DFT results

## Pd4Si [Fdd2]
MACE-MPA-0 (machine-learned potential) results
G_VRH: 28.79 GPa
VRH-averaged elastic modulus E: 80.30 GPa
Hill-averaged Poisson ratio: 0.395
measured: Pd4Si (amorphous): shear modulus 35 GPa, Young's modulus 88 GPa, Poisson's ratio 0.416 (293 K)